Simulation summary

| Compound | Space group | System | Method | Remark | Result |
|---|---|---|---|---|---|
| FeIn$_2$O$_4$ | Fd-3m | - | PBEsol | doubtful | density of states within about 0.4 eV of the Fermi level 0.437 states/eV per atom; spin polarisation near the Fermi level -93.94 % |
| (0 1 0)-oriented TaNbAsP surface | Imm2 | thickness t = 5.1 Å | PET-OMat-S (machine-learned potential) | - | surface energy 2.39 J/m2 |